crystal, symmetry, system, method, remark, result
a free-standing (110) film of 4 cation layers cut from rutile (P42/mnm) GeO2, -, "2×1 cell, with 2 HCl taken up on each face per 36 Å² cell", r2SCAN+rVV10, not checked against measurements, "percentage change from bulk in the separation of cation layers 1 and 2 (labelled from the surface inwards, mean of upper and lower faces) 0.2 %; percentage change from bulk in the separation of cation layers 2 and 3 (labelled from the surface inwards, mean of upper and lower faces) -0.2 %"
a single O adatom on bare RuO2(110), -, -, RPBE, not checked against measurements; the slab's magnetism may be an artefact, E_b of the adatom relative to the free atom (negative = bound) -3.776 eV
amorphous indium gallium zinc oxide with an atomic ratio of In:Ga:Zn = 1:4:1, -, "Ga atom (neighbours O at 1.83, 1.83, 1.86 and 1.87 Å; nearest metal In at 2.97 Å; 3.98 Å from the defect) at an O vacancy holding one H (charge 0; as H on metal; the missing O was bonded to 1 In and 2 Ga; nearest metals Ga at 1.7 Å, In at 2.2 Å, Ga at 2.9 Å, Ga at 3.2 Å and Ga at 3.6 Å)", r²SCAN, a learned potential made the glass; it may ionize in a larger cell; this form is never the stable one in HSE06, l = 0 component of the spin population in the atom's PAW augmentation sphere 0.006 electrons; p-orbital spin population in the atom's PAW sphere 0.004 electrons; d-projected spin population within the atomic PAW sphere 0.000 electrons
monoclinic zirconium oxide, -, "As_O, on the O site with 3 Zr neighbours at a mean 2.09 Å, net spin 1 μB at charge 0 and 0 μB at charge -1", r²SCAN, it has rearranged away from the named sites; one charge is never the lowest (negative U); the host also self-traps holes; such energies were too low in their lab check, "vertical PL energy, valence band hole captured by the defect at q = -1 1.82 eV; vertical valence-band-to-defect transition energy, initial charge 0 3.48 eV"
interstitial hydrogen in amorphous indium tin zinc oxide (In:Sn:Zn = 1:1:1), -, "Fermi level at the conduction band minimum, against ½H2", r²SCAN, "a learned potential made the glass; not checked against measurements; some of its traps are shallow in r2SCAN, and may ionise in a larger cell", formation energy spread (1σ) over sites at charge -1 0.46 eV
Ga-Zn-O in the amorphous phase (Ga:Zn at. ratio 1:5), -, "Zn atom (bonded to 5 O; to 4 O without the defect; 2.65 Å from the defect) at interstitial H (charge -1; as a hydroxyl; nearest metals Ga at 2.3 Å, Zn at 2.6 Å, Zn at 2.7 Å, Ga at 2.7 Å and Ga at 3.4 Å)", LAK on r2SCAN geometries, "such values missed their lab check; a learned potential made the glass; metals trap two of the electrons, and in HSE06 such forms are almost never as stable as charge +1", ⁶⁷Zn quadrupolar coupling constant C_Q -15.5 MHz
α-cristobalite SiO₂(101) with a single-silanol density of 4.9 nm⁻², -, "band of the Si-O stretch of OH bonded to Hf and Si (one mode per cell) at the reacting site after the step O-Hf(OMe)3* → O-HfH(OMe)2* + H2C=O (earlier: Hf(OMe)4 monomer binds at O-H and loses OMe as MeOH), 1.6 nm² cell", PBEsol, another conformer than in r2SCAN+rVV10; the product may have lower forms, average interatomic distance in the bonds that stretch 1.685 angstrom
single interstitial Co atom in a-Y₂Si₂O₇, -, "charge +2, Fermi level at mid-gap, mean over cells' lowest sites", PBEsol on r2SCAN geometries, not checked against measurements; a learned potential made the glass, solution energy with bulk cobalt as the reference state 2.30 eV; dissolution energy with respect to a free Co atom -3.52 eV
hexagonal La2O3, P-3m1, "Al on La's site next to Ge on La's site, in its lowest form at each charge", r²SCAN, not checked against measurements, "relaxation volume (charge state -1, electron reservoir at the VBM) -9.0 Å^3; relaxation volume at charge -1, Fermi level at the bottom of the conduction band -9.3 Å^3; dΔE_f/dε for (001) in-plane biaxial strain (positive in tension), q = -1, ε_F = 0 at the VBM 320 meV/%; rate of change of the formation energy with uniaxial-stress tensile strain along [100], q = -1, Fermi energy at the valence band edge, lowest value over orientations 37 meV/%; upper limit over orientations of the formation energy vs. tensile strain slope, uniaxial stress along [100], charge -1, Fermi energy at the valence band edge 74 meV/%"
the reaction Ir(C2H4)2(Cp)* → Ir(C2H4)2* + (Cp)* on Ir(111) precovered with 5.6 CO per nm², -, 1.61 nm² cell, RPBE//rev-vdW-DF2, the clean surface's value is doubtful; DFT didn't follow the whole path, "coverage-induced shift of the transition-state energy from its clean-surface value, both relative to the gas phase 1.04 eV"
short-circuited RhAl(110)/HfO₂(001)/RhAl(110) capacitor with a ferroelectric Pca2_1 film, -, "8 cation planes thick, CsCl-type RhAl strained to fit the film, abrupt single-domain model, polarization counted from cubic fluorite, polarized from bottom to top, with one O moved from the film's outermost layer into the electrode at the top interface, one per 79 Å², neutral cell, planes counted from the interface that the polarization points away from", r2SCAN+rVV10, not checked against measurements; an electrode reconstructed, "band shift ΔE in cation layer 1 (defective minus pristine, Fermi levels aligned) -0.03 eV; band shift ΔE in cation layer 2 (defective minus pristine, Fermi levels aligned) -0.06 eV; band shift ΔE in cation layer 3 (defective minus pristine, Fermi levels aligned) -0.09 eV; band shift ΔE in cation layer 4 (defective minus pristine, Fermi levels aligned) -0.12 eV; band shift ΔE in cation layer 5 (defective minus pristine, Fermi levels aligned) -0.15 eV; band shift ΔE in cation layer 6 (defective minus pristine, Fermi levels aligned) -0.17 eV"
a-InGaZnO₄ (cooling rate 270 K/ps), -, "O atom (of a hydroxyl; neighbours In at 2.15 Å (which has 5 O), In at 2.19 Å (6 O); H at 0.972 Å; 0.97 Å from the defect) at interstitial H (charge +1; as a hydroxyl; nearest metals Zn at 2.6 Å, In at 2.6 Å, In at 2.7 Å, Ga at 3.4 Å and Ga at 3.4 Å), 1 eV broadening, energy scale calibrated to ZnO's measured peak", r2SCAN with a full core hole, such values missed their lab check; a learned potential made the glass, oxygen K-edge XAS onset (0.25 Mb cross-section threshold) 533.48 eV; centre of gravity of the oxygen K-edge X-ray absorption spectrum over 528–548 eV 538.96 eV; energy position of peak 1 of 2 in the O K-edge X-ray absorption near-edge structure 535.8 eV; O K-edge XAS peak position (peak 2 of 2) 537.8 eV